Pt (space group Fm-3m), I migration by the interstitial mechanism, on the way I takes a site of Pt and pushes that atom out by RPBE on rescaled r²SCAN geometries (remark: not checked against measurements; run without spin, though r2SCAN would give the crystal moments; the small cell strains the interstitial, raising its energy; the small cell strains the saddle, raising its energy) -> migration barrier for 3D diffusion without ZPE correction 0.51 eV, energy barrier to diffusion in 3D with zero-point vibrational energy from r2SCAN 0.50 eV
Nb2N (space group P-31m, trigonal), diffusion of interstitial C, stable configuration: substitutional C on the N sublattice plus the ejected N atom by RPBE on rescaled r²SCAN geometries (remark: not checked against measurements; the lowest interstitial has a host atom off its site, which may take a high barrier to reach; in the undisturbed crystal it would dissolve less, bind to vacancies more strongly and perhaps move faster; reaching this path from the most stable site may cost more) -> migration barrier for 3D diffusion without ZPE correction 3.28 eV, energy barrier to diffusion in 3D with zero-point vibrational energy from r2SCAN 3.23 eV
AuAl2 (space group Fm-3m, cubic), diffusion of interstitial Br by r²SCAN+rVV10 on rescaled r²SCAN geometries (remark: not checked against measurements; the lowest interstitial has a host atom off its site, which may take a high barrier to reach; in the undisturbed crystal it would dissolve less, bind to vacancies much more strongly and perhaps move faster; the barrier differs much at the rougher settings that chose the path; reaching this path from the most stable site may cost more) -> migration barrier for 3D diffusion without ZPE correction 0.77 eV, energy barrier to diffusion in 3D with zero-point vibrational energy from r2SCAN 0.77 eV